PET-OMat-S (machine-learned potential) gives C-site Si (SiC) (site 2 of 2) in Hf5Ga2C3 (space group #12) (1 in 9) a ΔE_sub of 2.79 eV. LDA gives Te-site P (PTe) (5-fold site) in Sc4Te4Se (space group #12) (1 in 12) a mean density of states in a window of roughly ±0.4 eV centred on E_F of 0.449 states/eV per atom. PBEsol predicts that the (100) surface of ZrPd2Cu (space group Pmmn) (6.8 Å film) has a mean density of states in a window of roughly ±0.2 eV centred on E_F of 0.348 states/eV per atom. r2SCAN+SOC predicts that AgInSn3 (space group #12) (remark: doubtful: it includes the strain energy of another functional's geometry) has a formation energy per atom of 0.15 eV atom⁻¹. r2SCAN+rVV10 predicts that IrAsTe (space group #198) has a formation energy per atom of -0.51 eV atom⁻¹. M08-SO predicts that Zn-site Nb (NbZn) in wurtzite zinc telluride (space group #186) (1 in 18) has a net μ_spin per cell of 3 Bohr magnetons and a largest on-site spin moment of 1.950 Bohr magnetons. HSE06 gives Pb substituting for Se (site 2 of 2) in GaSe (space group P-6m2) (1 in 16) a calculated ε(lowest unoccupied) − ε(highest occupied) of 0.000 eV. HSE12s gives the (100) facet of ordered ZnS0.25Te0.75 (space group #121) (14.7 Å film) (remark: doubtful: differences from other cells or methods may come from unequal k-meshes, smearings or other settings) a calculated E_g (direct) of 1.678 eV. HSE06 gives Pt-site Pd (PdPt) in Y4Rh3Pt (space group #123) (1 in 4) a mean density of states in a window of roughly ±0.4 eV centred on E_F of 0.406 states/eV per atom. r²SCAN gives the (111) surface of Y6Al2O (space group Fm-3m) (10.9 Å film) an avg. NN distance r_NN of 2.584 Å, a slab thickness between the outermost nuclei of 8.452 Å and a minimum nearest-neighbour distance of 2.360 Å. HSE06 predicts that In substituting for Ag in Pd5AgP (space group P4/mmm) (1 in 4) has a ΔE_sub of -2.29 eV. PBEsol predicts that Ga-site Al (AlGa) in GaGeO3 (space group #162) (1 in 6) has a ΔE_sub of -3.05 eV. vdW-DF-cx gives neutral antisite Cd on the Zn sublattice (CdZn) (site 1 of 2) in ordered Cd0.5Zn0.5Se (space group #160) (32-atom cell, from the pure elements) (remark: doubtful: it includes the strain energy of another functional's geometry) an energy of formation of 0.13 eV. AM05 predicts that ordered Mg0.25Cd0.5Hg0.25S (space group #6) has a calculated largest energy gap near the Fermi level of 1.102 eV and a calculated ε(lowest unoccupied) − ε(highest occupied) of 1.102 eV. MS0 gives MoCo3 (space group I4/mmm) a mean density of states in a window of roughly ±0.4 eV centred on E_F of 0.633 states/eV per atom, a spin polarisation near the Fermi level of -7.10 % and a largest on-site spin moment of 1.588 Bohr magnetons. HSEsol predicts that the (010) facet of Ti2Nb2CN3 (space group #12) (7.6 Å film) (remark: doubtful: it includes the strain energy of another functional's geometry) has a γ_surf of 3.14 J/m². rVV10 predicts that HfMoSn3Se10 (space group Cm) has a mean density of states in a window of roughly ±0.4 eV centred on E_F of 0.409 states/eV per atom. WC gives KScTeS (space group #12) a formation energy per atom of -1.61 eV atom⁻¹. HSEsol gives the (11-20) facet of Sc2ZrN2 (space group #166) (6.4 Å film) a mean density of states in a window of roughly ±0.2 eV centred on E_F of 0.379 states/eV per atom. r2SCAN+SOC predicts that neutral antisite Nb on the Pd sublattice (NbPd) (site 2 of 4) in Hf2NbPd9 (space group #123) (24-atom cell) has a mean density of states in a window of roughly ±0.4 eV centred on E_F of 0.569 states/eV per atom. PBEsol gives the (100) facet of UCoP2 (space group #129) (3.6 Å film) a mean density of states in a window of roughly ±0.2 eV centred on E_F of 1.749 states/eV per atom, a spin polarisation near the Fermi level of 67.35 % and a largest on-site spin moment of 1.570 Bohr magnetons. HSE06+BSE predicts that KAlSeS (space group #5) has an optical transition energy (median) of 6.414 eV. PBEsol gives the (100) surface of Cs2IrClBr5 (space group I4mm) (7.4 Å film) a magnetic moment per atom of 0.11 μ_B/atom. PBEsol+D3(BJ) gives Sn substituting for Al (site 1 of 3) in Cu3GaAl2Se6 (space group C2) (1 in 8) a calculated ε(lowest unoccupied) − ε(highest occupied) of 0.000 eV. r2SCAN+SOC gives Ta17NiB12 (space group #38) a mean density of states in a window of roughly ±0.4 eV centred on E_F of 0.349 states/eV per atom. mBEEF gives neutral antisite Al on the Ti sublattice (AlTi) (site 2 of 3) in Ti5Al2N3 (space group #166) (40-atom cell) a mean density of states in a window of roughly ±0.4 eV centred on E_F of 0.426 states/eV per atom. HSE06 predicts that a neutral Ga interstitial (Ga_i) in Ga5AlAs5Sb (space group #6) (24-atom cell, from the pure elements) (remark: doubtful: it includes the strain energy of another functional's geometry) has an energy of formation of 3.04 eV. r²SCAN gives Li substituting for Mg in Ca3MgO4 (space group Pmmm) (1 in 4) a ΔE_sub of 3.35 eV. MS-B86bl gives Ru substituting for Ni (site 4 of 5) in NbNi14Zn (space group P4/mmm) (1 in 28) a mean density of states in a window of roughly ±0.4 eV centred on E_F of 0.944 states/eV per atom, a spin polarisation near the Fermi level of -52.48 %, a net μ_spin per cell of 14.59 Bohr magnetons and a largest on-site spin moment of 0.912 Bohr magnetons. mBEEF gives Sc2Ni2Zn (space group Immm) (remark: doubtful: it includes the strain energy of another functional's geometry) a formation energy per atom of -0.54 eV atom⁻¹. HSE06 gives a neutral Pd monovacancy (VPd) in Mg4RhPd2Ag (space group #166) (32-atom cell, from the pure elements) (remark: doubtful: it includes the strain energy of another functional's geometry) an energy of formation of 1.98 eV. LDA predicts that TaTi2SnSe8 (space group #156) has a mean density of states in a window of roughly ±0.4 eV centred on E_F of 0.405 states/eV per atom.